Simulation summary

rhombohedral YCd<sub>2</sub>BiO<sub>6</sub> (#146), neutral Cd vacancy (site 1 of 2), 40-atom simulation cell, with respect to the elemental phases by hybrid DFT (HSE06) (remark: doubtful: it includes the strain energy of another functional's geometry) → formation energy E<sub>f</sub> 6.52 eV
monoclinic MgMnF<sub>4</sub> (#15), (001) facet, film thickness 5.5 Å by DFT-PBEsol → maximum local spin moment 4.269 Bohr magnetons
monoclinic RhCo<sub>3</sub>Ni<sub>2</sub>Al<sub>6</sub> (#12), (001) facet, film thickness 18.3 Å by HSEsol (remark: doubtful) → E<sub>vac</sub> − E<sub>F</sub> 4.83 eV
Hf3Ti2C5 (Immm) by DFT (r2SCAN) → near-Fermi-level density of states (DOS, window half-width ≈ 0.4 eV) 0.135 states/eV per atom
orthorhombic Ca<sub>2</sub>CuO<sub>3</sub> (dicalcium cuprate) (#71), H at the O position (next to 1 Cu), 6.67% H doping by HISS (remark: doubtful: the cell isn't fully relaxed) → near-Fermi-level density of states (DOS, window half-width ≈ 0.4 eV) 0.079 states/eV per atom
rhombohedral Ti<sub>3</sub>Pd<sub>4</sub> (#148), neutral Ti-on-Pd antisite (14-fold site), 28-atom supercell by DFT (r2SCAN) → near-Fermi-level density of states (DOS, window half-width ≈ 0.4 eV) 1.049 states/eV per atom
tetragonal Hf<sub>2</sub>Ir<sub>2</sub>CoNiAl<sub>2</sub> (#115) by DFT (r2SCAN) → magnetization M 0.18 μB/atom
tetragonal Rb<sub>3</sub>PdF<sub>5</sub> (#127), O at the F position (next to 4 Rb), 1 in every 20 substituted by DFT (r2SCAN) → total magnetic moment per cell 1 Bohr magnetons, maximum local spin moment 0.968 Bohr magnetons